xenotime-type LuPO4 / DFT-r2SCAN / electron effective mass m*: 0.48 m_e
Ti6Os7Al16 (space group Fm-3m, no. 225) / DFT-r2SCAN / minimum Os–Al interatomic distance: 2.48 angstrom / minimum Ti–Al interatomic distance: 2.79 angstrom